pristine Ir(111), Cl atom (in Cl3W; bonded to W) of the adsorbed product of the step WCl4* → WCl3* + Cl* (earlier: WCl5 dissociates at its bond to Cl), adsorbed at an areal density of 0.98/nm² by RPBE ΔSCF on r²SCAN+rVV10 geometries (remark: its lab check passed, but had no case like this; the product may have lower forms; a charge-transfer final state, so the main line may lie higher) → Cl 2p3/2 BE (vs. E<sub>F</sub>, one-point calibration to experiment) 197.83 eV
fluorinated monoclinic HfO2(-111), with 18.3 F per nm², Cl atom (bonded to Zr, and to Hf of the surface) of intact adsorbed ZrCl4, coverage 0.76 per nm² by r²SCAN ΔSCF on r²SCAN+rVV10 geometries (remark: its lab check passed, but had no case like this; the surface is metastable, as it has a lower form; partly dissociated, with a bond stretched by over 18%) → Cl 2p3/2 BE (vs. E<sub>vac</sub> of the adsorbate-free surface, one-point calibration to experiment) 204.75 eV
bare Rh(111), Cl atom (bonded to 3 Rh of the surface; one of 2 alike) of reacted GaCl3 (split into ClGa (on Rh) and 2 × Cl (on Rh)), coverage 1.01 per nm² by PBEsol ΔSCF on r²SCAN+rVV10 geometries (remark: its lab check passed, but had no case like this; other products may be lower) → Cl 2p3/2 BE (vs. E<sub>F</sub>, one-point calibration to experiment) 198.75 eV
pristine AlN(10-10), Cl atom (in Cl3Ti; bonded to Ti) of the adsorbed product of the step TiCl4 → TiCl3* + Cl*, adsorbed at an areal density of 1.08/nm² by r²SCAN ΔSCF on r²SCAN+rVV10 geometries (remark: its lab check passed, but had no case like this; the product may have lower forms) → Cl 2p3/2 BE (vs. E<sub>vac</sub> of the adsorbate-free surface, one-point calibration to experiment) 202.96 eV
(0001)-oriented wurtzite-phase ZnO, surface-hydroxylated to 5.6 bridging OH groups/nm², Cl atom (in ClHOSn; bonded to Sn) of the adsorbed product of the step O-SnCl3* + H2O → O-SnCl2(OH)* + HCl (earlier: SnCl4 binds at O-H and loses Cl as HCl), adsorbed at an areal density of 0.92/nm² by r²SCAN ΔSCF on r²SCAN+rVV10 geometries (remark: its lab check passed, but had no case like this; the slab has an unscreened polarization field; the slab's own field lowers the top's lines by roughly 0.2 eV against the substrate's; the product may have lower forms; less sure, as electrons probably drifted into a level that the hole pulls down) → Cl 2p3/2 BE (vs. E<sub>vac</sub> of the adsorbate-free surface, one-point calibration to experiment) 202.24 eV
clean (001)-oriented C54 TiSi<sub>2</sub> surface, Cl atom (in Cl3W; bonded to W, and to Ti of the surface; one of 2 alike) of reacted WCl6 (split into Cl3W (on Si and Ti) and 3 × Cl (on Ti)), adsorbed at an areal density of 0.64/nm² by r²SCAN ΔSCF on r²SCAN+rVV10 geometries (remark: its lab check passed, but had no case like this; the thin slab distorts; the surface is metastable, as it has a lower form; other products may be lower) → Cl 2p3/2 BE (vs. E<sub>F</sub>, one-point calibration to experiment) 199.08 eV
pristine Ta(110), Cl atom (bonded to 3 Ta of the surface) of the adsorbed product of the step WCl5 → WCl4* + Cl*, adsorbed at an areal density of 0.81/nm² by PBEsol ΔSCF on r²SCAN+rVV10 geometries (remark: its lab check passed, but had no case like this; the product may have lower forms) → Cl 2p3/2 BE (vs. E<sub>F</sub>, one-point calibration to experiment) 199.85 eV
hydroxylated monoclinic ZrO2(-111), with 4.5 bridging OH per nm², Cl atom (bonded to Al, and to Zr of the surface) of intact adsorbed AlCl3, coverage 0.75 per nm² by HSE06 ΔSCF on r²SCAN+rVV10 geometries (remark: its lab check passed, but had no case like this; a bond of the surface opens) → Cl 2p3/2 BE (vs. E<sub>vac</sub> of the adsorbate-free surface, one-point calibration to experiment) 203.52 eV
bare CoSi2(111), ending in a Si-Co-Si trilayer, Cl atom (in Cl2Ga; bonded to Ga) of reacted GaCl3 (split into Cl2Ga (on Co and Si) and Cl (on Co and Si)), coverage 0.91 per nm² by r²SCAN ΔSCF on r²SCAN+rVV10 geometries (remark: its lab check passed, but had no case like this; other products may be lower) → Cl 2p3/2 BE (vs. E<sub>F</sub>, one-point calibration to experiment) 198.63 eV